{"compound": "intermediate in the gas-phase ligand-exchange reaction HfI₄ + Ga(CH₃)₃ → Hf(CH₃)I₃ + Ga(CH₃)₂I", "system": "singlet, with both the old and the new bonds, off the path", "method": "ωB97X-D3(BJ)", "Hf-I distance (bond that the reaction breaks) [Å]": 2.86, "Hf-I Mayer bond order (bond that the reaction breaks)": 0.70, "Ga-C distance (bond that the reaction breaks) [Å]": 2.03, "Ga-C Mayer bond order (bond that the reaction breaks)": 0.81, "Hf-C distance (bond that the reaction forms) [Å]": 2.66, "Hf-C Mayer bond order (bond that the reaction forms)": 0.34}
{"compound": "reactant complex (RC) for HfI₄ + HN(CH₃)₂ → Hf(N(CH₃)₂)I3 + HI (protolysis, gas phase)", "system": "singlet", "method": "ωB97X-D3(BJ)", "Hf-I distance (bond that the reaction breaks) [Å]": 2.69, "Hf-I Mayer bond order (bond that the reaction breaks)": 1.13, "H-N distance (bond that the reaction breaks) [Å]": 1.02, "H-N Mayer bond order (bond that the reaction breaks)": 0.94, "Hf-N distance (bond that the reaction forms) [Å]": 2.42, "Hf-N Mayer bond order (bond that the reaction forms)": 0.39}